Computed values

At the r2SCAN level, a neutral Nb-on-Al antisite (Nb(Al)) in Ti3Nb2Al2C3 (R-3m) (supercell of 40 atoms) shows a N(E) within ~0.4 eV of E_F of 0.414 states/eV per atom.